Calculated properties

Q: What does optB88-vdW//rev-vdW-DF2 give for the NO adsorbate on Mo(111) (remark: the same calculation in rev-vdW-DF2 missed its lab check on binding energies)?
A: The ΔG_ads (harmonic approximation, 200 °C, 10 Pa) is -2.24 eV, the ΔG_ads (harmonic approximation, 300 °C, 10 Pa) is -1.98 eV and the ΔG_ads (harmonic approximation, 400 °C, 10 Pa) is -1.73 eV.

Task: estimate the r²SCAN result for the 19 non-hydroxyl O atoms (those within 4 Å of the defect) at an O vacancy holding two H (charge +2; as one H on metal and a hydroxyl; the missing O was bonded to 3 Ga; nearest metals Ga at 1.8 Å, Ga at 1.9 Å, Ga at 2.2 Å, Ga at 3.4 Å and Ga at 3.7 Å) in gallium zinc oxide (amorphous, 5 Ga per 1 Zn) (remark: not checked against measurements; a learned potential made the glass; without the cell's charged background, about 0.2 eV higher per unit of positive charge).
Answer: mean initial-state ΔE_B(O 1s) relative to the same atoms with no defect 0.28 eV

Task: estimate the RPBE//rev-vdW-DF2 result for the reaction TiCpCl3* + H* → TiCl3* + CpH* on Al-terminated Al3Ti(110) (remark: the path may rise further; a lower minimum lies just before the saddle; only an estimate, as no saddle converged).
Answer: reaction barrier referenced to the separately adsorbed reactants 0.36 eV

Q: What does ωB97X-D3(BJ) give for the gas-phase insertion TaF5 + SiF2 → Ta(SiF3)F4?
A: The internuclear distance R(Ta-F) of the ruptured bond in the reaction product is 3.50 Å, the Mayer bond index for the cleaved Ta-F bond in the product is 0.02, the distance between the newly bonded Ta and Si atoms in the product is 2.63 Å, the Mayer bond order of the new Ta-Si bond in the product is 0.93, the distance between the newly bonded Si and F atoms in the product is 1.59 Å and the Mayer bond order of the new Si-F bond in the product is 1.16.

Q: What does HSE give for a defect pair of B on the Si site and P on the Si site in quartz (SiO₂) [P3₂21] (lowest-energy configuration for each charge state) (remark: not checked against measurements)?
A: The relaxation volume of the defect with charge 0 is -15.3 Å³, the slope of the defect formation energy versus biaxial strain in the (001) plane (tensile positive) for charge state 0 is 59 meV/%, the strain derivative of the defect formation energy for uniaxial stress along [100] (tensile strain positive), charge state 0, minimum over defect orientations is 15 meV/% and the dE_f/dε for uniaxial stress ∥ [100] (ε > 0 in tension, q = 0, max. over orientations) is 40 meV/%.

Task: estimate the harmonic transition-state theory on rev-vdW-DF2 result for the reaction CO2* → CO* + O* on Al-terminated RuAl(100) (remark: this method missed its lab check on barriers).
Answer: log10(k_1/s⁻¹), forward step, T = 200 °C 3.5, log10(k_1/s⁻¹), forward step, T = 300 °C 5.3, log10(k_1/s⁻¹), forward step, T = 400 °C 6.5, log10 of the site-normalized backward rate constant in s⁻¹ at unit coverages, 300 °C 7.1 and log10 of the reactive uptake coefficient per gas-surface collision at T = 300 °C 0.0

Q: What does DD-r2SCAN give for a defect pair of a Zn substitutional and the O interstitial in diamond cubic Si (lowest-energy configuration for each charge state)?
A: The V_rel (q = -1, E_F = VBM) is 12.5 Å³, the relaxation volume in charge state -1 with the Fermi level at the conduction band minimum is 15.3 Å³, the minimum dE_f/dε over defect orientations for biaxial tensile strain in the (001) plane, q = -1, E_F at the VBM is -122 meV/%, the largest (most positive) strain derivative of the formation energy among defect orientations, (001) biaxial tension, charge state -1, Fermi level at the valence band maximum is -51 meV/%, the strain sensitivity of the defect formation energy under [110] uniaxial tensile stress, signed minimum over orientations (q = -1, Fermi level at VBM) is -116 meV/% and the max ∂E_form/∂ε for [110] uniaxial stress, tension positive, maximum taken over orientations, charge state q = -1, ε_F = VBM is 2 meV/%.

Q: What does HSE give for Se on the O site in hexagonal La₂O₃ (1a site, nearest neighbours 6 La + 6 O, d_avg = 2.94 Å) (remark: this charge state isn't settled)?
A: The nearest-neighbour distance d_NN of Se (neighbour: La), charge -1 is 2.89 Å, the off-center distance of the Se dopant, charge state -1 is 0.00 Å, the nearest-neighbour distance d_NN of Se (neighbour: La), charge -2 is 2.88 Å and the off-center distance of the Se dopant, charge state -2 is 0.00 Å.

Task: estimate the r2SCAN+rVV10 result for parallel two-layer InSe with the top layer sliding from BccB to CaaC over an AbbA bottom layer (4 GPa pressure applied perpendicular to the layers, first letter is the lowest site, anion sites in capitals) (remark: not checked against measurements).
Answer: shear domain wall energy (Frenkel-Kontorova model) 1.165 eV/nm, tensile DW energy (FK model) 1.959 eV/nm and domain wall (DW) width (tensile type, Frenkel-Kontorova estimate) 3.30 nm

Task: estimate the r2SCAN+rVV10//rev-vdW-DF2 result for MoCl₄* + SiI₃* → MoCl₃* + SiClI₃* on tetragonal MoSi₂(112) (Si termination) (remark: the same calculation in rev-vdW-DF2 missed its lab check; the surface itself rearranges; further bonds break past the saddle).
Answer: reaction barrier referenced to the separately adsorbed reactants 0.60 eV

Task: estimate the ωB97X-D3(BJ) result for gaseous Ru(acac)(cod) (name: (acetylacetonato)(1,5-cyclooctadiene)ruthenium).
Answer: centre-to-ligand Ru–O distance 2.070 Å, shortest center-to-ligand Ru-C distance 2.094 Å, longest centre–ligand distance r_max(Ru–C) 2.104 Å, O–Ru–O angle 90 deg and O-Ru-cod angle 135 degrees

Task: estimate the HISS result for Mn on Si's site in 4H-SiC [P63mc] (on the hexagonal site of Si, net spin 2 μB at charge +1 and 3 μB at charge 0) (remark: such values missed their lab check).
Answer: vertical emission energy for radiative capture of an electron by the defect in charge state +1 2.21 eV, vertical photoionisation energy for electron release from charge state 0 2.90 eV, vertical luminescence energy for valence-band hole capture, initial defect charge 0 0.78 eV and vertical excitation energy from the VBM to the defect level, initial charge state +1 1.47 eV

Q: What does LDA on r2SCAN+rVV10 geometries give for Sr substituting for Hf paired with an O vacancy at the 180° domain wall on (010) in polar orthorhombic (Pca2₁) HfO₂ (opposite sign of tetragonal distortion in the two domains, no polar-layer offset, local Pbca structure, defect of charge 0 at fractional coordinates (0, 0, 0) and (0.25, -0.25, -0.25) of the paraelectric parent, 3-coordinated oxygen site, wall area 53 Å² per defect, oxygen crosses the cation plane as the wall moves) (remark: not checked against measurements; the defect partly reverses its neighbours; the defect changes its form as the wall passes; a layer can be half reversed, so the wall's places are only nominal; the defect's form is only metastable; a lower path may be missing; a lower form on the path isn't counted; a well on the path isn't counted)?
A: The migration barrier for the domain-wall step through the defect, easier direction is 0.827 eV and the energy barrier for the domain wall to step through the defect in the harder direction is 1.368 eV.

Q: What does ωB97M-V/SMD//B3LYP-D4 give for the aqueous oxidation of the Si-Ge bond of SiHF2-GeH3 (a cluster model of SiGe) by HO2⁻ (3 further explicit waters, etchant at 1 mol/L, multistep oxidation) (remark: this method missed its lab check; ωB97M-V's barriers for Ge and SiGe are far above those from measured etch rates)?
A: The contribution of the gas-phase electronic energy to Δ‡G at T = 25 °C is 43.5 kJ mol⁻¹, the implicit solvation term in ΔG‡ (25 °C) is -0.7 kJ mol⁻¹, the zero-point energy contribution to the Gibbs free energy of activation at 25 °C is -5.9 kJ mol⁻¹, the thermal enthalpy part of the Gibbs energy barrier at 25 °C is -0.2 kJ mol⁻¹ and the activation entropy term −TΔS‡ at 25 °C is 2.1 kJ mol⁻¹.

Q: What does r2SCAN+rVV10 give for a shorted capacitor of wurtzite AlN (0001) between Pd(111) electrodes (8 cation planes thick, fcc Pd strained to fit the film, abrupt single-domain model, planes counted from the interface that the polarization points away from) (remark: not checked against measurements)?
A: The layer-resolved out-of-plane cation–anion polar shift (cation layer 1) is 0.52 Å, the layer-resolved out-of-plane cation–anion polar shift (cation layer 2) is 0.58 Å, the layer-resolved out-of-plane cation–anion polar shift (cation layer 3) is 0.58 Å, the layer-resolved out-of-plane cation–anion polar shift (cation layer 4) is 0.58 Å, the layer-resolved out-of-plane cation–anion polar shift (cation layer 5) is 0.58 Å and the layer-resolved out-of-plane cation–anion polar shift (cation layer 6) is 0.58 Å.

Q: What does rev-vdW-DF2 give for Ru(chd)(CO)3 adsorbed on Ru(0001) precovered with 5.0 O per nm² (1.59 nm² cell, chd: 1,3-cyclohexadiene) (remark: this method missed its lab check on clean surfaces)?
A: The adsorption energy ΔE_ads (exothermic negative) is -3.00 eV and the change in adsorption energy relative to the clean surface (positive = weaker binding) is 0.74 eV.